Computed values

optB88-vdW predicts that BaSe2Mo2O11 [Cmc21] has an effective mass of electrons of 2.11 m_e.

TASK gives HfSn2S5Se [Cm] (at 0.5 GPa) an effective mass of electrons of 0.85 m_e.

PET-MAD-S 1.6 (machine-learned potential) gives GaAlPSb [P3m1] (+1.12% shear strain between [0001] and [11-20]) (remark: without LO-TO splitting) a highest optical phonon frequency at Γ of 414 1/cm.

PBEsol+DMFT gives pyrochlore Y2V2O7 a maximum dynamically screened moment of a d shell in the paramagnetic state of 0.976 μ_B and a largest equal-time local magnetic moment of any d shell of 1.522 μ_B.